DFT results

Within RPBE, MnP-type NiSi with Co substituted on Si sites at the (110) twin boundary (solute coverage of one atom per 0.68 nm²) (remark: not checked against measurements) is found to have an energy of the solute at its most stable segregation site minus that on a substitutional site in bulk NiSi of -0.95 eV.